ZnTeO4 (space group F-43m) by PBEsol => mean electron mass 0.28 m_e
Li8SiGeO8 (space group Amm2), +1.6% axial strain in the [010] direction by PBE+D3(BJ) => mean electron mass 0.65 m_e